First-principles data

rev-vdW-DF2 run on Mg in place of one Ti atom 1.0 Å below the Si-terminated C54-TiSi2(111) surface, axes a < b < c (remark: this method missed its lab check on pure metals; the clean surface is partly reconstructed) finished: substitution energy of Mg for Ti relative to bulk Mg and bulk Ti = 1.66 eV, impurity segregation energy, E(this site) − E(same site type 4.7 Å deep) = -1.11 eV